Within r2SCAN+rVV10 on r2SCAN geometries, an additional chromium atom in the amorphous Si₃N₄ matrix (charge +2, Fermi level at mid-gap, mean over cells' lowest sites) (remark: not checked against measurements; a learned potential made the glass; the guest binds to a flaw of the glass in some cells; the glass settled further in some cells) is found to have an incorporation energy with respect to bulk Cr of 0.93 eV and a solution energy relative to a free Cr atom of -2.81 eV.
A Zn atom (bonded to 4 O; to 5 O without the defect; 2.30 Å from the defect) at an O vacancy (charge +2; the missing O was bonded to 1 Ga and 3 Zn; nearest metals Zn at 2.3 Å, Zn at 2.4 Å, Zn at 2.6 Å, Ga at 3.0 Å and Zn at 3.4 Å) in amorphous In-Ga-Zn oxide (In:Ga:Zn = 2:1:3) was studied in r2SCAN meta-GGA (remark: not checked against measurements; a learned potential made the glass; without the cell's charged background, about 0.2 eV higher per unit of positive charge; with the core hole its sign may differ), where its initial-state Zn 1s core-level binding energy shift relative to the Zn average in the defect-free film equals 0.05 eV and its Zn 1s binding energy shift in the initial-state approximation, relative to the same atom without the defect equals 0.29 eV.
Within r2SCAN meta-GGA, an O atom (bonded to 1 In and 3 Zn; 3.00 Å from the defect) at an O vacancy holding two H (charge +2; as one H on metal and a hydroxyl; the missing O was bonded to 3 In; nearest metals In at 1.9 Å, In at 2.3 Å, In at 2.7 Å, Zn at 3.3 Å and Zn at 3.4 Å) in amorphous ternary oxide containing indium and zinc in a mole ratio of 1 to 1 (remark: such values missed their lab check; a learned potential made the glass; includes a lasting rearrangement of the glass) is found to have a C_Q(¹⁷O) of -2.19 MHz and a quadrupole asymmetry parameter η of 0.60.
The etch step (*N)2SnF2 + HF(g) + H2O(g) → (*N)SnF3···*NH + H2O(g) (HF adding across the Sn-N back bond, with H2O as the proton's relay; once the site has reacted with 1 HF; Sn in place of the reacting Si atom; the site also has a dative bond to *NH2) on β-Si3N4(0001) with 6.0 NH2 and 6.0 NH per nm² (1.50 nm² cell) was studied in r2SCAN+rVV10 (remark: not checked against measurements), where its energy of reaction for infinitely separated reactants and products equals -0.97 eV, its ΔE (separated reactants → adsorbed products) equals -1.64 eV and its energy required to desorb the volatile reaction product equals 0.68 eV.
Within r2SCAN meta-GGA, the Si_Al–Y_Al center in AlN (aluminum nitride) (charge -1) (remark: such values missed their lab check) is found to have an initial-state N 1s BE shift vs. pristine bulk (one atom, 1.5 Å from defect center) of -0.82 eV, an initial-state N 1s core-level binding energy shift relative to the defect-free crystal for an atom 2.6 Å from the defect center (4th highest value among 4 inequivalent site types at that distance) of -1.25 eV, an initial-state N 1s core-level binding energy shift relative to pristine bulk for an atom 2.6 Å from the defect center (3rd highest value among 4 inequivalent site types at that distance) of -0.84 eV, a N 1s BE shift vs. defect-free bulk in the initial-state approximation (single atom 2.6 Å from the defect centre, 2nd highest in value of 4 environments at this distance) of -0.47 eV, an initial-state N 1s BE shift vs. pristine bulk (one atom at 2.6 Å from the defect center, highest-valued of 4 distinct environments there) of -0.10 eV and an initial-state N 1s BE shift vs. pristine bulk (one atom, 3.3 Å from defect center) of 0.05 eV.
Within harmonic transition-state theory on optB88-vdW//rev-vdW-DF2, the reaction Ni(Me-amd)* → Ni* + Me-amd* on Si-terminated NiSi2(111) precovered with 5.2 CH3 per nm² (1.15 nm² cell, Me-amd: N,N'-dimethylacetamidinate) (remark: the same calculation in rev-vdW-DF2 missed its lab check on clean surfaces' barriers; the barrier may be too high, as the path starts above the reactants' lowest state; the saddle has no imaginary mode on a rigid slab) is found to have a log10 of the forward rate constant in s⁻¹ at 200 °C of -1.9, a log10 of the forward rate constant in s⁻¹ at 300 °C of 0.7, a log10 of the forward rate constant in s⁻¹ at 400 °C of 2.5 and a log10 of the reverse rate constant in s⁻¹ at 300 °C, per site at unit coverages of 3.2.
an orthorhombic (Pca2_1) ZrO₂(001) ferroelectric capacitor with Ir(110) electrodes at zero bias (8 cation planes thick, fcc Ir strained to fit the film, abrupt single-domain model, polarization counted from cubic fluorite, polarized from bottom to top, with one O moved from the film's outermost layer into the electrode at the bottom interface, one per 80 Å², neutral cell) was studied in r2SCAN+rVV10 (remark: not checked against measurements), where its defect-induced change in total Bader electron population of the bottom electrode's host atoms equals 0.07, its defect-to-top-electrode electron transfer (Bader, electrode atoms only) equals -0.05, its QTAIM charge of the moved O equals -0.86 e and its depth of the moved O inside the electrode, from its first metal plane equals 2.40 angstrom.
the gas-phase ion-pair formation e⁻ + CoCp(C4H6) → Co(C4H6)⁺ + Cp⁻ + e⁻ (ligand: butadiene) was studied in r2SCAN-D4//ωB97X-D3(BJ) (remark: not checked against measurements), where its thermochemical threshold at 0 K equals 9.11 eV.
Within DD-r2SCAN, the C_O–V_O center in alpha-aluminium oxide in R3̄c, no. 167 (net spin 1 μB at charge +3 and 0 μB at charge +2) (remark: it has rearranged away from the named sites; one charge is never the lowest (negative U); such values missed their lab check) is found to have a relaxation energy in charge state +3, from the equilibrium geometry of charge state +2 of 1.65 eV, a S (q = +3, from the q = +2 geometry) of 24, an effective phonon energy ħΩ in charge state +3, along the +3/+2 configuration coordinate of 62 meV, a relaxation energy in charge state +2, from the equilibrium geometry of charge state +3 of 1.72 eV, a S (q = +2, from the q = +3 geometry) of 25 and an effective phonon energy ħΩ in charge state +2, along the +3/+2 configuration coordinate of 61 meV.
A Pd_Al center in ordered Sc₀.₁₂₅Al₀.₈₇₅N in Cm, no. 8 (an ordered alloy, on the 2a site with 4 N neighbours at a mean 1.91 Å, in the growth that favours it most, with chemical potentials relative to the elements of -0.13 eV for Pd and -2.23 eV for Al) was studied in r2SCAN with HSE06 band edges (remark: the host itself is unstable; the chemical potentials are unsure; an unsure finite-size correction; not checked against measurements), where its energy of formation for net charge +3 with the electron chemical potential at the VBM equals 2.56 eV and its energy of formation for net charge -3 with the electron chemical potential at the VBM equals 14.94 eV.
Within binary-encounter-Bethe (BEB) theory on Hartree-Fock orbitals with an ωB97M-V threshold, gaseous Ga(AsH3) (name: (arsine)gallium) (remark: this method missed its lab check) is found to have a peak total electron-impact ionisation cross-section of 9.90 Å².
The etch step *MoI + *I → MoI2(g) (the Mo is an adatom, and takes I from the terrace) on Mo(110) with 0.9 I per nm² on its terrace (1.12 nm² cell) was studied in rev-vdW-DF2//r2SCAN+rVV10 (remark: not checked against measurements; a higher saddle may lie on the way), where its activation barrier equals 0.30 eV and its ETS − E_products(ads) equals 0.11 eV.